| crystal | space group | system | functional | remark | result | expt. |
|---|---|---|---|---|---|---|
| D022 niobium trialuminide | - | Zn(Al) defect (site 2 of 2), 1-in-27 replacement | DFT (r2SCAN) | doubtful | density of states within about 0.4 eV of the Fermi level 0.177 states/eV per atom | - |
| trigonal Ti3Se4Te2 | P-3m1, trigonal | P(Te) defect, 1-in-8 replacement | optB88-vdW | - | density of states within about 0.4 eV of the Fermi level 0.395 states/eV per atom | - |
| trigonal GaLaMg | P31m, trigonal | v(La)^0 defect, 27 atoms/cell | DFT (PBEsol) | - | density of states within about 0.4 eV of the Fermi level 0.575 states/eV per atom | - |
| W6Re | P-1 | - | DFT (PBEsol) | - | density of states within about 0.4 eV of the Fermi level 0.626 states/eV per atom | - |
| rhombohedral NiCoSi4 | R-3m, rhombohedral | Ge(Si) defect (4-fold site), 1-in-16 replacement | DFT (PBEsol) | - | density of states within about 0.4 eV of the Fermi level 0.202 states/eV per atom | - |
| bcc Fe | Im-3m | Ru substituting for Fe, 1 in 32 | DFT (r2SCAN) | - | density of states within about 0.4 eV of the Fermi level 0.726 states/eV per atom; spin polarisation near the Fermi level -26.88 %; net spin moment of the cell 79.43 μB; largest spin moment on one atom 2.692 μB | - |
| titanium(IV) selenide | - | Bi(Ti) defect in a sheet, doped with 8.33% bismuth | GFN1-xTB (tight binding) | - | density of states within about 0.4 eV of the Fermi level 0.952 states/eV per atom | - |
| B2 PtAl | Pm-3m | - | DFT-LDA | - | density of states within about 0.4 eV of the Fermi level 0.337 states/eV per atom | - |
| monoclinic ordered W0.75Mo0.25Si2 | C2/m, monoclinic | H(i)^0 defect, 36 atoms/cell | DFT (r2SCAN) | - | density of states within about 0.4 eV of the Fermi level 0.110 states/eV per atom | - |
| monoclinic ordered TiSi0.5Ge0.5 | C2/m, monoclinic | Ti(Ge)^0 defect, 32 atoms/cell | DFT (r2SCAN) | - | density of states within about 0.4 eV of the Fermi level 0.625 states/eV per atom | - |
| tetragonal Ta2HfC3 | I4/mmm, tetragonal | - | DFT (PBEsol) | - | density of states within about 0.4 eV of the Fermi level 0.289 states/eV per atom | - |
| orthorhombic NiPtCoFe | Pmmm, orthorhombic | Al(Co) defect, 1-in-8 replacement | DFT (PBEsol) | - | density of states within about 0.4 eV of the Fermi level 0.807 states/eV per atom; spin polarisation near the Fermi level -41.73 %; largest spin moment on one atom 2.864 μB | - |
| W2MoCrN4 | P-3m1 | neutral W vacancy, 32-atom cell | r²SCAN+rVV10 | - | density of states within about 0.4 eV of the Fermi level 0.295 states/eV per atom; spin polarisation near the Fermi level -2.78 %; largest spin moment on one atom 2.791 μB | - |
| aluminium | - | - | DFT (PBEsol) | - | density of states within about 0.4 eV of the Fermi level 0.408 states/eV per atom; shear modulus (Hill average) 29.74 GPa; Young's modulus (Hill average) 79.54 GPa; elastic constant C11 112.9 GPa; elastic constant C12 65.89 GPa; elastic constant C44 34.82 GPa | shear modulus = 25 GPa (approximate), Young's modulus = 72 GPa (fcc, 298 K), C11 = 108.2 GPa (fcc), C12 = 62.2 GPa (fcc, single crystal, 298 K), C44 = 28.2 GPa (fcc, single crystal) |
| orthorhombic ordered IrGe0.25Si0.75 | Pmc21, orthorhombic | - | DFT (PBEsol) | doubtful | density of states within about 0.4 eV of the Fermi level 0.416 states/eV per atom | - |
| 1H-CaAlSi | P-6m2 | Ge substituting for Si, 1 in 8 | PBE+D3 | - | density of states within about 0.4 eV of the Fermi level 0.333 states/eV per atom | - |
| orthorhombic ordered K4Sb0.5P2.5 | Amm2, orthorhombic | - | r²SCAN+D3(BJ) | - | density of states within about 0.4 eV of the Fermi level 0.247 states/eV per atom | - |
| TaNbCN | P3m1 | Se substituting for N, 11.1% Se | DFT (PBEsol) | - | density of states within about 0.4 eV of the Fermi level 0.476 states/eV per atom | - |
| B2 cobalt monosilicide | - | Pt(Co) defect, doped with 12.5% platinum | DFT (PBEsol) | - | density of states within about 0.4 eV of the Fermi level 0.760 states/eV per atom; spin polarisation near the Fermi level -27.42 %; net spin moment of the cell 2.514 μB; largest spin moment on one atom 0.404 μB | - |
| trigonal GeSi3C3Sn | P3m1, trigonal | v(Ge)^0 defect, 32 atoms/cell | DFT-LDA | - | density of states within about 0.4 eV of the Fermi level 0.108 states/eV per atom | - |
| fluorite-type cobalt disilicide | - | Fe(Co) defect, 1-in-8 replacement | rev-vdW-DF2 | - | density of states within about 0.4 eV of the Fermi level 0.406 states/eV per atom | - |
| SnZrTeSSe2 | - | sheet | DFT (PBE) | - | density of states within about 0.4 eV of the Fermi level 0.186 states/eV per atom | - |
| MoTe2 | - | sheet | DFT (PBEsol) | - | density of states within about 0.4 eV of the Fermi level 0.292 states/eV per atom | - |
| rhombohedral W4Ta3 | R3, rhombohedral | W(Ta)^0 defect, 35 atoms/cell | optB88-vdW | - | density of states within about 0.4 eV of the Fermi level 0.533 states/eV per atom | - |